{"compound": "TaTi5Co2", "space_group": "P-4m2", "method": "r2SCAN meta-GGA", "enthalpy of formation [eV atom⁻¹]": -0.1}
{"compound": "NiRuCu3", "space_group": "Imm2", "method": "HSE06 hybrid DFT", "remark": "doubtful: it includes the strain energy of another functional's geometry", "enthalpy of formation [eV atom⁻¹]": 0.2}
{"compound": "Hg4SSe2Te", "space_group": "I-42m", "method": "DFT (PBEsol)", "enthalpy of formation [eV atom⁻¹]": -0.2}
{"compound": "TiHf2S5Se", "space_group": "Cm", "method": "PET-OMat-S+D3(BJ) (machine-learned potential)", "enthalpy of formation [eV atom⁻¹]": -1.5}